Computed values

compound & system & method & local spin population from Voronoi analysis [electrons] \\
\hline
c-Si & Tiᵢ defect, charge +1, spin 3/2, about Td symmetry, nucleus: Si with 4 Si at 2.36 Å, 8.06 Å from the atom with the most spin, mean of 24 alike & r2SCAN on HSE06 geometries & 0.003 \\